Computed values

ZrTiCS in R3m by PET-MAD-S 1.6 (machine-learned potential) → C44 123.7 GPa, Poisson's ratio from the Hill-averaged bulk and shear moduli 0.223, isotropic aggregate VP 7.544 km/s, transverse sound velocity vt of the polycrystalline aggregate 4.504 km/s, Debye temperature from elastic constants 613.7 K
HfZrCN in P4/mmm, neutral N vacancy, 32-atom cell by PBE → electronic density of states near the Fermi level (within about 0.4 eV) 0.226 states/eV per atom